First-principles data

clean InP(110) slab, In atom (in C2H6In; bonded to 2 C, and to 2 P of the surface) of the adsorbed product of the step InMe3 → InMe2* + Me*, surface coverage 0.68 nm⁻²
functional: HSE06 ΔSCF on r²SCAN+rVV10 geometries
remark: its lab check passed, but had no case like this; the product may have lower forms
In 3d5/2 chemical shift referenced to the substrate's own In 3d5/2 line: 0.15 eV